First-principles data

Crystal; Symmetry; Theory; Result
Al2 Ga2 N3 P1; Pm; r²SCAN; "average distance from Al to its 2 nearest neighbors 1.902 Å; average distance from Ga to its 2 nearest neighbors 2.014 Å"
Al1 Ga3 La3; Imm2; r²SCAN; average distance from Al to its 2 nearest neighbors 2.537 Å